According to r2SCAN-D4//ωB97X-D3(BJ), the F-loss channel forming WSF2⁻ in DEA to gaseous WSF3 (remark: not checked against measurements) has a thermochemical threshold at 0 K of 3.56 eV.
According to DD-PBE0 on HSE06 geometries, As on N's site next to a vacancy of N in wurtzite GaN [P63mc] (charge 0, spin 1/2, about Cs symmetry, nucleus: Ga with 2 N at 1.96 to 1.97 Å, 1 As at 2.31 Å and 1 Ga at 2.61 Å, 3.15 Å from the atom with the most spin) (remark: the isotropic part lacks core polarization) has a ⁶⁹Ga isotropic hyperfine coupling of 1045 MHz and a ⁶⁹Ga anisotropic hyperfine parameter b (A∥ = a + 2b) of 32.9 MHz.
At the r2SCAN+rVV10 level, zincblende GaN with 8.33% La cation substitution (zero pressure, one Ga44La4N48 SQS) shows a cell volume divided by the number of cation sites of 23.94 Å^3.
According to r2SCAN+rVV10, the reaction [C6H5N]H* + Ru(EtCp)2 → [C6H5N]Ru(EtCp)* + EtCpH (Ru(EtCp)2 = bis(ethylcyclopentadienyl)ruthenium) at a full inhibitor layer of aniline (bound by aniline + OH* → C6H6N* + H2O; 2.3 per nm²), less one molecule per cell, on hydroxylated ZrO2(-111) in the monoclinic phase, with 4.5 bridging OH/nm² (A = 1.33 nm² per cell) has a reacting H-C distance at the transition state of 1.29 Å, a reacting Ru-N distance at the transition state of 2.21 Å, a reacting N-H distance at the transition state of 1.47 Å, a d(Ru–C)_TS, shortest of 5 reacting pairs of 2.15 Å and a TS Ru–C distance (reacting, longest of 5) of 3.16 Å.
According to scalar-relativistic LDA, a free pair of neutral lithium and nitrogen atoms (lowest state found, impact parameter b = 0, vs. E_cm) (remark: not checked against measurements) has an apsis of the collision at 1000 eV of 0.1456 Å and an apsis of the collision at 3000 eV of 0.0683 Å.
At the binary-encounter-Bethe (BEB) theory on Hartree-Fock orbitals with an ωB97M-V threshold level, gaseous AlCl(NMe3) (name: chloro(trimethylamine)aluminium) (remark: not checked against measurements) shows an electron-impact ionisation rate coefficient for Maxwellian electrons at kT = 2 eV of 1.2e-15 m³/s, an electron-impact ionisation rate coefficient for Maxwellian electrons at kT = 3 eV of 6.6e-15 m³/s, an electron-impact ionisation rate coefficient for Maxwellian electrons at kT = 5 eV of 3.1e-14 m³/s and an electron-impact ionisation rate coefficient for Maxwellian electrons at kT = 10 eV of 1.3e-13 m³/s.
At the CCSD(T)//ωB97X-D3(BJ) level, the gas-phase dissociation As(SH) → As + SH (remark: not checked against measurements) shows a ΔE_diss(0 K) of 2.34 eV.
According to r2SCAN+rVV10, CO on the bare (110) surface of rutile SnO2 (molecularly adsorbed at 0.78 per nm²) (remark: electrons probably enter the slab's conduction band, so it's sensitive to the cell and method; a lower structure may have been missed; a bond of the surface opens) has a non-local dispersion part of the adsorption energy of -0.12 eV, an adsorption-induced change in zero-point energy of 0.14 eV and a maximum harmonic frequency of the adsorbate of 1876 cm^-1.
At the optB88-vdW//rev-vdW-DF2 level, the reaction Ni(tmeda)Cl2* + SiI3* → Ni(tmeda)Cl* + SiClI3* on Si-terminated NiSi2(111) (tmeda: tetramethylethylenediamine) (remark: the same calculation in rev-vdW-DF2 missed its lab check; the path may rise further; only an estimate, as no saddle converged) shows an E_a relative to separately adsorbed reactants of 0.74 eV.
According to B2GP-PLYP-D3(BJ)//ωB97X-D3(BJ), the formation of the CCl⁺/H⁻ ion pair in electron collisions with free CHCl molecules (remark: not checked against measurements; a ground state's spin is unsure) has a thermochemical threshold at 0 K of 11.63 eV.
At the r2SCAN level, o-Hf0.5Zr0.5O2 (Pca2₁, polar) (0 GPa, one Hf16Zr16O64 quasirandom supercell, lowest of the unconstrained ferroelectric switching paths found, 32 formula units) (remark: not checked against measurements) shows an energy barrier to polarisation reversal, ΔE_b of 61.4 meV per formula unit.
At the transition-state theory on optB88-vdW//r2SCAN+rVV10 level, the reaction O-[C4H12NSi]* + Ru(EtCp)2 → O-Ru(EtCp)* + [C4H12NSi]EtCp* (Ru(EtCp)2 = bis(ethylcyclopentadienyl)ruthenium) at a full inhibitor layer of bis(dimethylamino)dimethylsilane (bound by SiMe2(NMe2)2 + H* → SiC4H12N* + C2H7N; 2.0 per nm²), less one molecule per cell, on a-TiO2 slab with 4.1 surface OH per nm² (in-plane cell area 1.46 nm², pressure of the gas 10 Pa) (remark: not checked against measurements; an unconfirmed saddle; one patch of a glass that a learned potential made; the product can fall back, so it assumes a further step that takes 1 s; with estimated vibrations) shows a log10 of the net rate per site in s⁻¹ at 150 °C, ignoring competing reactions of -33.2, a log10 of the net rate per site in s⁻¹ at 250 °C, ignoring competing reactions of -29.5 and a log10 of the net rate per site in s⁻¹ at 350 °C, ignoring competing reactions of -27.2.